DFT-r2SCAN gives interstitial P in Al8SbAs7 [F-43m] (an ordered alloy) a r_min(P–Al), charge state q = +1 of 2.24 angstrom, a r_min(P–As), charge state q = 0 of 2.26 angstrom and a r_min(P–Al), charge state q = -1 of 2.26 angstrom.